DFT results

According to hybrid DFT (HSE06), As on Si's site next to interstitial O in alpha-quartz SiO2 in P3221 (charge 0, spin 1/2, about C1 symmetry, nucleus: O with 1 As at 1.72 Å, part of the defect and with the most spin) has an isotropic ¹⁷O hyperfine coupling a of -32.9 MHz, an axial ¹⁷O hyperfine coupling b (A∥ = a + 2b) of -129 MHz, a quadrupole coupling eQVzz/h of ¹⁷O of 11.6 MHz, a field-gradient asymmetry η of 0.85, a net spin on the atom (in its Voronoi cell) of 0.829 electrons and a net s spin on the atom (in its PAW sphere) of 0.010 electrons.

According to r2SCAN on HSE06 geometries, Mo at the Hf position (Mo(Hf)) in m-hafnium oxide (charge -3, spin 1/2, about C1 symmetry, nucleus: O with 3 Hf at 2.09 to 2.19 Å and 1 Mo at 2.17 Å, 2.17 Å from the atom with the most spin) (remark: this charge is never the stable one; in a test radical the isotropic part was over 25% off the all-electron value) has an isotropic ¹⁷O hyperfine coupling a of -1.18 MHz and an axial ¹⁷O hyperfine coupling b (A∥ = a + 2b) of -3.28 MHz.

At the hybrid DFT (HSE06) level, C at the O position (C(O)) in corundum (alumina) (charge 0, spin 1, about C2 symmetry, nucleus: O with 4 Al at 1.86 to 1.95 Å, 2.91 Å from the atom with the most spin, mean of 2 alike) shows an isotropic ¹⁷O hyperfine coupling a of -2.93 MHz, an axial ¹⁷O hyperfine coupling b (A∥ = a + 2b) of -1.31 MHz, a quadrupole coupling eQVzz/h of ¹⁷O of 2.36 MHz, a field-gradient asymmetry η of 0.69, a net spin on the atom (in its Voronoi cell) of 0.013 electrons and a net s spin on the atom (in its PAW sphere) of 0.001 electrons.